Crystal, Space group, Theory, States at the Fermi level [per eV per atom]
GaZn2Co, Pmmn, DFT (r2SCAN), 0.42
Nb6Mo5Pd, Immm, DFT (r2SCAN), 0.50
BaMgPdSn2, P4/nmm, DFT (r2SCAN), 0.42
Ba3In2Si4, C2/m, DFT (r2SCAN), 0.18